Calculated properties

Ti<sub>2</sub>VC<sub>3</sub> in Immm, no. 71 | DFT (r2SCAN) | elastic shear modulus: 210 GPa | Young's modulus (Y): 505 GPa | Poisson's ratio: 0.20 | volumetric mass density: 5.22 g/cm^3 | bulk modulus under hydrostatic loading: 282 GPa | universal anisotropy index A^U: 0.01
Li<sub>2</sub>CdSn in Fm-3m, no. 225 | DFT (r2SCAN) | elastic shear modulus: 17.1 GPa | Young's modulus (Y): 44.9 GPa | Poisson's ratio: 0.31 | volumetric mass density: 5.47 g/cm^3 | bulk modulus under hydrostatic loading: 40.0 GPa | universal anisotropy index A^U: 15
BaRhTeO<sub>6</sub> in P312, no. 149 | DFT (r2SCAN) | elastic shear modulus: 39.1 GPa | Young's modulus (Y): 104 GPa | Poisson's ratio: 0.32 | volumetric mass density: 5.58 g/cm^3 | bulk modulus under hydrostatic loading: 91.9 GPa | universal anisotropy index A^U: 1.1
C<sub>18</sub>H<sub>12</sub>AuS<sub>12</sub> in P-1, no. 2 | r2SCAN+rVV10 | elastic shear modulus: 11.1 GPa | Young's modulus (Y): 28.0 GPa | Poisson's ratio: 0.26 | volumetric mass density: 2.48 g/cm^3 | bulk modulus under hydrostatic loading: 16.1 GPa | universal anisotropy index A^U: 4.6
CH<sub>3</sub>CsN<sub>2</sub>O in P2<sub>1</sub>2<sub>1</sub>2<sub>1</sub>, no. 19 | r2SCAN+rVV10 | elastic shear modulus: 8.5 GPa | Young's modulus (Y): 22.9 GPa | Poisson's ratio: 0.34 | volumetric mass density: 3.16 g/cm^3 | bulk modulus under hydrostatic loading: 23.0 GPa | universal anisotropy index A^U: 1.2
ScCo<sub>3</sub>Al<sub>2</sub> in P-3m1, no. 164 | DFT (r2SCAN) | elastic shear modulus: 95.5 GPa | Young's modulus (Y): 231 GPa | Poisson's ratio: 0.21 | volumetric mass density: 6.07 g/cm^3 | bulk modulus under hydrostatic loading: 134 GPa | universal anisotropy index A^U: 0.26
LuCuIn in P-62m, no. 189 | DFT (r2SCAN) | elastic shear modulus: 48.0 GPa | Young's modulus (Y): 122 GPa | Poisson's ratio: 0.27 | volumetric mass density: 9.87 g/cm^3 | bulk modulus under hydrostatic loading: 89.4 GPa | universal anisotropy index A^U: 2.3
Ti<sub>5</sub>In<sub>2</sub> in C2/m, no. 12 | DFT (r2SCAN) | elastic shear modulus: 45.9 GPa | Young's modulus (Y): 120 GPa | Poisson's ratio: 0.30 | volumetric mass density: 6.03 g/cm^3 | bulk modulus under hydrostatic loading: 101 GPa | universal anisotropy index A^U: 4.3